Simulation summary

At the DFT-HSE06 level, Li2MgSc4Ge2Si6O24 (space group P-1) shows a calculated energy band gap of 6.23 eV.